cubic AlOs (space group Pm-3m, #221), Li diffusion via vacancies, substituting for Os, as a complex with a vacant Os site by RPBE on r2SCAN geometries (remark: not checked against measurements) => solute–vacancy binding enthalpy at 0 K (positive when the pair is bound) 0.26 eV
amorphous multicomponent oxide with In, Ga and Zn cations in a mole ratio of 1:3:6, Ga atom (bonded to 4 O at 1.85 to 1.90 Å), sample 8, generated by quenching, no defect introduced by r²SCAN (remark: such values missed their lab check; a learned potential made the glass) => ⁷¹Ga quadrupolar coupling constant C_Q -17.0 MHz, quadrupole asymmetry parameter η 0.87
alpha-quartz SiO2 (space group P3221, #154), P incorporated on the Si sublattice complexed with C incorporated on the O sublattice, total magnetic moment 1 μB for q = 0 and 0 μB for q = -1 by HSE06 (remark: such barriers missed their lab check, and real ones can be far lower) => classical electron capture barrier at charge 0 from the configuration coordinate diagram 0.50 eV, Marcus activation energy for electron capture by the defect in charge state 0 0.47 eV
amorphous HfO2 with a surface OH density of 6.7 nm⁻², band of the bend of OH bonded to two Hf (the higher in wavenumber of 2 such; one mode per cell) at the reacting site after the step O-H* + SiMe3(NMe2) → O-SiMe3* + HNMe2, cell covering 1.2 square nanometres by PBEsol (remark: such values missed their lab check in r2SCAN+rVV10; one small patch, and a learned potential made the glass; the product may have lower forms) => band position (harmonic approximation) 967 cm^-1
wurtzite AlN, Ca incorporated on the Al sublattice complexed with Ca incorporated on the Al sublattice, charge 0, spin 1, about C1 symmetry, nucleus: Al with 4 N at 1.85 to 1.90 Å, 3.45 Å from the atom with the most spin by PBEsol on HSE06 geometries => ²⁷Al quadrupolar coupling constant 4.90 MHz, atomic spin population (Voronoi partitioning) -0.002 electrons
bare Ir(111) substrate, ordered monolayer of the alkyne C10H18 (R-C≡CH → RCC* + ½ H2, R = octyl), areal density 4.49 nm⁻², 2-molecule supercell by optB88-vdW on rev-vdW-DF2 geometries (remark: not checked against measurements; a thicker slab probably binds a little more strongly) => per-molecule reaction energy ΔE_r (from the uncoated surface and gaseous reactant, ΔE_r < 0 favorable) -2.33 eV
RhF2 on Al/Rh-terminated RhAl(110) with 5.9 preadsorbed Al(CH3) per nm², 1.01 nm² of surface per periodic cell by RPBE//rev-vdW-DF2 (remark: the same calculation in rev-vdW-DF2 missed its lab check on clean surfaces; the layer rearranges into a higher form than its reference, and a lower one may exist) => energy of formation from Rh(s), HF(g) and H2(g) 1.01 eV, coverage-induced change in adsorption energy from the clean surface (positive if weaker) 0.95 eV
reaction Ni(CH2CHCH2)(Cp)* → Ni(cyclo[CCHCHCHCH])(CH2CHCH2)* + H* on Ni-terminated δ-Ni2Si(100) (axes b < a < c) precovered with 1.9 CH2CHCH2 per nm², 1.05 nm² of surface per periodic cell by rev-vdW-DF2 (remark: this method missed its lab check on clean surfaces' barriers; the layer rearranges into a higher form than its reference, and a lower one may exist; an adsorbate's ring lies on the surface, and has nearly left its metal; the barrier may be too high, as the path starts above the reactants' lowest state) => activation barrier relative to the adsorbed reactant 1.23 eV
rutile SnO2, N hopping between interstitial positions, path: the lowest for long-range travel along one line, charge +1 by PBEsol (remark: a change of spin could lower the barrier; a rival form or path lies close; the supercell may bias an open shell's anisotropy; not checked against measurements) => lowest principal component of the activation elastic dipole tensor, transition state minus the orientation average of the ground state (positive if the crystal expands) -7.7 eV, middle eigenvalue of ΔP = P_saddle − ⟨P_ground state⟩, with ⟨ ⟩ the average over orientations (positive for lattice expansion) -6.9 eV, highest principal value of the activation elastic dipole tensor (saddle point minus orientation-averaged ground state, positive for expansion) 0.5 eV
one adsorbed Sb atom on an Cu(110) substrate by transition-state theory on RPBE with r2SCAN+rVV10's prefactor (remark: the same calculation in r2SCAN+rVV10 missed its lab check on barriers) => hopping rate per path in the second easiest direction at 25 °C 2.4e-10 s⁻¹, hopping rate per path in the second easiest direction at 100 °C 6.3e-06 s⁻¹, hopping rate per path in the second easiest direction at 250 °C 0.67 s⁻¹, hopping rate per path in the second easiest direction at 400 °C 410 s⁻¹
cubic Zn4SeS3 (space group P-43m, #215), interstitial Si, atomically ordered alloy by DD-RSH-CAM (remark: a lower state may be missing; the guest may have taken a host atom's site; this method missed its lab check) => q_max (stable charge states) 4 e, q_min (lowest stable charge state) -2 e
interstitial H in amorphous In-Hf oxide (In:Hf = 5:1), 155-atom sample no. 4, Fermi level at the conduction band minimum, against ½H2 by r²SCAN (remark: a learned potential made the glass; not checked against measurements; includes a lasting rearrangement of the glass) => ΔE_f of OH adjacent to two trapped electrons at its lowest-energy site (q = -1) -0.67 eV
SiH3Cl adsorbed on Si-terminated MnP-type RhSi(011) (axes b < a < c) precovered with 4.4 CH2CHCH2 per nm², 1.58 nm² of surface per periodic cell by rev-vdW-DF2 (remark: this method missed its lab check on clean surfaces; an adsorbed state may be short-lived; it binds differently on the clean surface) => coverage-induced change in adsorption energy from the clean surface (positive if weaker) 0.28 eV
the reaction Mo(C6H6)2* → Mo(C6H6)* + C6H6* on Mo(110) precovered with 9.1 CO per nm², 1.75 nm² cell by harmonic transition-state theory on RPBE//rev-vdW-DF2 (remark: the program warned about an electronic state; the barrier may be too high, as the path starts above the reactants' lowest state; the path may rise further; only an estimate, as no saddle converged; may be too fast, as any rise to the separated fragments isn't counted; the reactant is unbound in this method, so this means little) => log₁₀ of the forward rate constant k_f (s⁻¹) at 200 °C 0.6, log₁₀ of the forward rate constant k_f (s⁻¹) at 300 °C 2.7, log₁₀ of the forward rate constant k_f (s⁻¹) at 400 °C 4.1
wurtzite Al0.67Sc0.33N (0001) film on a Pt(111) bottom contact and under a Pd(111) top contact, electrodes shorted, 8 cation planes thick, ordered alloy with zigzag chains of the rarer cation, fcc Pt and fcc Pd strained to fit the film, abrupt single-domain model, polarized away from the top interface by PBEsol with a finer k-mesh on r2SCAN+rVV10 geometries (remark: the same calculation in HSE06 missed its lab check) => electron barrier Φ_e at the interface with negative bound polarization charge 1.73 eV, n-type SBH (polarization into the interface) 1.81 eV, depth of the valence-band maximum below the electrode Fermi level (P away from the interface) 1.09 eV, p-type SBH (polarization into the interface) 1.00 eV
hexagonal BN (space group P63mc, #186), wurtzite, (0001)[1-100] shear, all other stress components relaxed by r²SCAN => ε_⊥ (normal to the slip plane) at shear strain γ = 1.4% 0.0 %, ε_⊥ (normal to the slip plane) at shear strain γ = 3.5% 0.0 %, ε_⊥ (normal to the slip plane) at shear strain γ = 7% 0.1 %, ε_⊥ (normal to the slip plane) at shear strain γ = 10.5% 0.3 %, ε_⊥ (normal to the slip plane) at shear strain γ = 14% 0.5 %, ε_⊥ (normal to the slip plane) at shear strain γ = 17.5% 0.7 %
polar orthorhombic (space group No. 29) HfO2 with Ca on 3.12% of cation sites, compensating V_O on 1.56% and uncompensated V_O on 1.56% of O sites, zero stress, one Hf31CaO62 special quasirandom structure (SQS) by HSE06 (remark: not checked against measurements) => a 5.245 Å, unit-cell dimension along the b axis 5.034 Å, c-axis length 5.075 Å
uncharged 180° domain wall in the SnS-prototype GeS monolayer, at -2% strain along the armchair axis with the other axis held, started on a row with an upper metal, two walls per 6 cells by r2SCAN+rVV10 (remark: not checked against measurements; the wall may be at a saddle, and functionals differ widely) => domain wall formation energy (< 0 when stripe domains are lower in energy) 214.21 meV/Å, maximum polar displacement within a domain as a fraction of the single-domain value 1.06
a-In-Zn-O (cation ratio In:Zn = 1:2), O atom (bonded to 2 In and 2 Zn; 3.92 Å from the defect) at interstitial H (charge +1; as a hydroxyl; nearest metals Zn at 2.2 Å, Zn at 2.5 Å, In at 2.6 Å, In at 2.6 Å and In at 2.8 Å) by HSE06 on r2SCAN geometries (remark: such values missed their lab check; a learned potential made the glass) => NQCC C_Q for ¹⁷O 2.17 MHz
Au_4 supported on CH3-passivated Si(111), every top-layer Si atom capped by a single CH3, most stable configuration found, no reaction with the surface by HSE06+D3(BJ)//r2SCAN+rVV10 (remark: the same calculation in r2SCAN+rVV10 missed its lab check; may include a change of the surface itself; rests on an intact structure that is metastable against reacting with the surface) => E_bind per atom, free-atom reference (positive = stable) 1.74 eV, fragmentation energy into adsorbed clusters of 2 and 2 atoms 1.18 eV
SiOₓ glass (x = 1.75, simulated as Si40O70), reaction Si-O + HBr → Si-Br + H-O of one molecule with one Si-O bond, site selected as typical, Si–O distance 1.63 Å, first shell of 4 O for the attacked Si and 2 Si for the leaving O, Si–O–Si = 137° by r2SCAN+rVV10 (remark: the glass is a bond-switching model; rough, as the saddle's unstable mode wasn't resolved) => change in zero-point energy from the isolated gas molecule and empty glass to the transition state 0.10 eV
the reaction Si2H6* → 2 SiH3* on Ru/Si-terminated CsCl-type RuSi(110) precovered with 3.1 PF3 per nm², 0.97 nm² cell by r2SCAN+rVV10//rev-vdW-DF2 (remark: not checked against measurements; an adsorbate has partly split; it may split as it lands) => ΔE_rxn (species adsorbed separately) -0.15 eV
decomposition of chemisorbed or physisorbed SiH2OCH(CH3)2 to surface-bound SiHOCH(CH3)2 and H on Si/Ti-terminated Ti5Si3(0001) by rev-vdW-DF2 (remark: not checked against measurements; the program warned about an electronic state) => ΔE_rxn (species adsorbed separately) -0.77 eV
C-type Y2O3, Zr incorporated on the Y sublattice complexed with Zr incorporated on the Y sublattice, ground-state configuration in each charge state by HSE06 (remark: not checked against measurements) => hydrostatic strain-induced shift in formation energy for charge state q = 0 at ΔV/V = -1.5% -135 meV, hydrostatic strain-induced shift in formation energy for charge state q = 0 at ΔV/V = +1.5% 120 meV, change in defect formation energy at -2% biaxial strain in the (001) plane, most favorable orientation, charge state 0 -206 meV, change in defect formation energy at +2% biaxial strain in the (001) plane, most favorable orientation, charge state 0 129 meV, ΔE_form (-1% strain, uniaxial stress ∥ [110], q = 0, most stable orientation) -66 meV, ΔE_form (+1% strain, uniaxial stress ∥ [110], q = 0, most stable orientation) 6 meV
4H-SiC, interstitial F complexed with Mg incorporated on the Si sublattice, 4H polytype, charge +1, spin 1, on the quasi-cubic site of Si, about Cs symmetry, nucleus: C with 4 Si at 1.88 to 1.90 Å, 2.82 Å from the atom with the most spin, mean of 2 alike by r2SCAN on HSE06 geometries => atomic spin population (Voronoi partitioning) 0.060 electrons
unmodified ZrO2(-111) in the monoclinic phase, ordered monolayer of the phosphonic acid C6H2F5O3P (R-PO(OH)2 → RPO3H* + H*, R = pentafluorophenyl, H* on a surface anion), areal density 2.25 nm⁻², 1-molecule supercell by BEEF-vdW on rev-vdW-DF2 geometries (remark: not checked against measurements; protons moved, so the layer isn't quite the equation's product) => per-molecule reaction energy ΔE_r (from the uncoated surface and gaseous reactant, ΔE_r < 0 favorable) -3.12 eV
2H-MoSe2, Au incorporated on the Mo sublattice by r2SCAN+rVV10 with HSE06 band edges (remark: spin-orbit coupling matters here, and is left out; less sure for a partly filled d or f shell) => trap level E_t − E_v (+/0) 0.25 eV, donor ionization energy (+/0) 1.14 eV, acceptor ionization energy (0/-) 0.73 eV, trap depth E_c − E_t (0/-) 0.67 eV
gas-phase ligand exchange between MoF5 and SiCl4 to form MoClF4 and SiCl3F by r2SCAN-D4//ωB97X-D3(BJ) (remark: not checked against measurements) => enthalpy of reaction at 298 K -56.5 kJ/mol
adsorbate-free W(110), O atom (bonded to H and O, and to W of the surface) of intact adsorbed H2O2, adsorbed at an areal density of 0.88/nm² by RPBE ΔSCF on r2SCAN+rVV10 geometries (remark: not checked against measurements; at best metastable, as a reacted form is lower) => O 1s CLS (ref. O bonded to H and O in gaseous H2O2, work function of the adsorbate-free surface added) -3.14 eV
Ni(CH3N(CH3)CH2C(CH3)O)(dmap) adsorbed on Al-terminated Ni2Al3(10-11), dmap: 1-dimethylamino-2-propoxide by r2SCAN+rVV10//rev-vdW-DF2 (remark: the same calculation in rev-vdW-DF2 missed its lab check; a bond is so stretched that an adsorbate may be little more than its pieces) => formation energy referenced to solid Ni and gas-phase CH4, H2O, NH3 and H2 6.06 eV
β-Si3N4 (space group P63/m), C on N's site next to a vacancy of N, on the N site with 3 Si neighbours at a mean 1.73 Å and the N site with 3 Si neighbours at a mean 1.74 Å, net spin 1 μB at charge +1 and 0 μB at charge 0, in a metastable form at charge +1 by HSE06 (remark: one charge is never the lowest (negative U); such values missed their lab check) => Franck–Condon energy E_FC in final charge state +1, from the ground-state geometry of initial charge state 0 0.93 eV, Franck–Condon energy E_FC in final charge state 0, from the ground-state geometry of initial charge state +1 1.01 eV
SF6/wz-ZnO(10-10) (clean), molecular adsorbate, areal density 0.75 nm⁻² by r2SCAN+rVV10 => minimum F-Zn distance between adsorbate F and surface Zn 2.46 Å, maximum change in S–F bond length upon adsorption 0.028 Å